Simulation summary

At the RPBE level, diffusion of interstitial I in Ni [Fm3̄m] (ferromagnetic, at rest I takes a site of Ni and pushes that atom out, at the highest saddle for diffusion in three dimensions, I next to 8 Ni, host Ni displaced off the lattice sites) shows a closest I-Ni contact of 2.24 Å, an off-centre distance of iodine from the closest ideal nickel site (vacated) of 1.41 Å and a jump length λ of the iodine atom of 2.18 Å.